With r²SCAN+rVV10, we obtain for the reaction Ga-O + H2 → Ga-H + H-O of one molecule with one Ga-O bond in a-InGaZnO4 (at one 2.01 Å bond picked as typical, with the attacked Ga bonded to 5 O, and the leaving O to 2 Ga and 2 Zn at angles of 89°, 106° and 126° to the bond, before the molecule comes) (remark: a learned potential made the glass) an attacked-Ga Bader charge of 1.92 e and a partial charge (Bader) on the leaving O of -1.31 e.
With r²SCAN+rVV10, we obtain for the reaction Ga-O + H2O → Ga-OH + H-O of one molecule with one Ga-O bond in a-Ga2O3 (TS for attack on Ga at one typical site: 1.84 Å bond, Ga with 5 O neighbors, leaving O with 3 Ga neighbors, angles to the bond 99° and 129°) (remark: a learned potential made the glass; other bonds change too; the attacked bond doesn't fully break) an attacked-Ga Bader charge of 1.97 e, a partial charge (Bader) on the leaving O of -1.28 e, an AIM charge on the oxygen atom from the reactant molecule of -1.30 e and a Bader charge q(H) of the transferred atom of 0.59 e.